formula; space group; case; functional; remark; surface energy σ [J m-2]; experimental value
tetragonal Cu₄Ga₃AlTe₈ (111) surface; P4̄; -; r²SCAN+rVV10; may be polar; 0.6; -
orthorhombic YAgSe₂ (011) surface; Pnma; -; r²SCAN; -; 0.5; -
tetragonal Zr₃Te₂ (001) surface; I4/mmm; -; r²SCAN; -; 0.1; -
cubic AuGaAl (110) surface; F4̄3m; -; r²SCAN; -; 1.1; -
tetragonal Zr₄TiGe₃ (321) surface; I4/mcm; -; r²SCAN; -; 1.8; -
orthorhombic CaPoO₃ (001) surface; Pnma; -; r²SCAN; -; 0.7; -
TlTaO3; Pm-3m; (100) surface; r²SCAN+rVV10; -; 0.9; -
GaF3; R-3c; (10-14) surface; r²SCAN+rVV10; -; 1.1; -
B3S3Cl3; P63/m; (21-31) surface; r²SCAN+rVV10; -; 0.1; -
Co3Ge2S2; R-3m; (0001) surface; r²SCAN; -; 0.5; -
tetragonal NbCo₅ (112) surface; P4/mmm; -; r²SCAN; -; 2.6; -
triclinic Ba₁₂Sr₄Ca₇Mo₈O₄₅(BO₃); P1; (100) surface plane; r²SCAN; -; 1.0; -
monoclinic GdBi₆Ge₅SbTe₁₄ (001) surface; Cm; -; r²SCAN+rVV10; -; 0.2; -
ReRu2Ir; Cmcm; (001) surface; r²SCAN; -; 3.0; -
BaAc2GeSe2; Pmma; (001) surface; r²SCAN+rVV10; -; 0.8; -
bixbyite Y₂O₃ (111) surface; -; -; r²SCAN; -; 1.1; Y2O3 (cubic, Ia-3): mean surface energy 1.66 J/m² (surface enthalpy)